DFT results

| Compound | Case | Functional | Remark | Adsorption energy (negative if bound) [eV] |
|---|---|---|---|---|
| MoO2Cl2 adsorbed on Mo(321) precovered with 12.6 NH per nm² | 1.11 nm² cell | rev-vdW-DF2 | this method missed its lab check on clean surfaces; a bond is so stretched that an adsorbate may be little more than its pieces; it may split as it lands | -3.47 |